r2SCAN+rVV10 run on AuIn5Se8 (No. 216) finished: incompressibility = 66 GPa
r2SCAN+rVV10 run on BiSbO3 (No. 58) finished: avg. Bader charge (Bi) = 1.85 e, avg. Bader charge (Sb) = 1.92 e, avg. Bader charge (O) = -1.26 e
r2SCAN run on BaPt2Zn9 (I41/amd) finished: unscreened Drude plasma energy = 3.35 eV, smallest principal Drude plasma energy ħω_p = 3.26 eV, lowest plasmon frequency = 11.85 eV, −ε′/ε″ (633 nm) = 0.50, solar absorptivity of the opaque material = 33 %, T_vis of a 10 nm film = 25 %
r2SCAN run on MoAlSi (Fdd2) finished: avg. Bader charge (Mo) = -0.74 e, avg. Bader charge (Al) = 1.72 e, avg. Bader charge (Si) = -0.97 e
r2SCAN+rVV10 run on Cd2SnGeAs4 (No. 121) finished: d_NN(Ge–As) = 2.46 Å, d_NN(Cd–As) = 2.61 Å, d_NN(Sn–As) = 2.65 Å
r2SCAN run on KSb3O4Br2 (No. 38) finished: avg. Bader charge (K) = 0.84 e, avg. Bader charge (Sb) = 1.92 e, avg. Bader charge (O) = -1.29 e, avg. Bader charge (Br) = -0.71 e
r2SCAN run on GdMn4Al8 (No. 139) finished: E_form = -0.4 eV per atom
r2SCAN+rVV10 shifted to the HSE06 gap run on Cr2Se9 (No. 15) finished: static refractive index n(0) = 3.19, high-frequency dielectric constant = 10.2, RI at 589 nm = 3.94, static electronic birefringence = 0.420, birefringence (λ = 589 nm) = 0.672, direct absorption edge (α = 1 μm⁻¹) = 1.23 eV